When InAl2NP2 (space group P3m1) is calculated with revPBE+D3(BJ) (remark: without LO-TO splitting), the highest-frequency Γ mode without LO–TO splitting is 532 cm^-1.
When HfZr2CN2 (space group I4mm, tetragonal) is calculated with MACE-MPA-0 (machine-learned potential) (remark: without LO-TO splitting), the highest-frequency Γ mode without LO–TO splitting is 512 cm^-1.
When Sr2RuSnO6 (space group C2/m) is calculated with SevenNet-l3i5 (machine-learned potential) (remark: without LO-TO splitting), the highest-frequency Γ mode without LO–TO splitting is 693 cm^-1.
When BaAl4 (space group I4/mmm, tetragonal) (under 2 GPa) is calculated with PBEsol (remark: without LO-TO splitting), the highest-frequency Γ mode without LO–TO splitting is 358 cm^-1.